At the vdW-DF-C09 level, Ir3Rh (P4/mmm) shows a cell volume per atom of 14 Å3/atom. At the PBEsol level, Ti3Cu (P4/mmm) shows a formation energy of -0.1 eV atom⁻¹. According to r²SCAN, Mo2IrNi (P4/mmm) has a cell volume per atom of 14 Å3/atom. At the GFN1-xTB (tight binding) level, Ga6NP5 (Pmm2) shows a cell volume per atom of 21 Å3/atom. According to r²SCAN, Ir4NiSi2 (R-3m) (remark: without LO-TO splitting) has a highest Γ-point phonon frequency of 363 1/cm. According to PET-OMat-S (machine-learned potential), HgMn3S2Te2 (R3m) (remark: not the ground state) has a formation energy of -0.3 eV atom⁻¹. According to AM05, K3AuC4N4 (R3c) has a cell volume per atom of 21 Å3/atom. At the HSE06 level, Nb3Pd2 (I4/mmm) ((001) in-plane biaxial strain of +3%) shows a calculated energy gap of 0.0 eV. At the HSE06 level, SrMgAsBr (P4/nmm) shows a calculated lowest direct bandgap of 2.406 eV. At the LDA level, Mg3CdO2S2 (C2) (remark: doubtful: it includes the strain energy of another functional's geometry) shows a formation energy of -1.9 eV atom⁻¹. According to r²SCAN, YGaSe2 (R-3m) (remark: without LO-TO splitting) has a highest Γ-point phonon frequency of 204 1/cm. At the r²SCAN level, Rb2TlSbO4 (Imm2) (remark: doubtful) shows a reciprocal of the direction-averaged inverse hole effective mass of 1.249 m_e.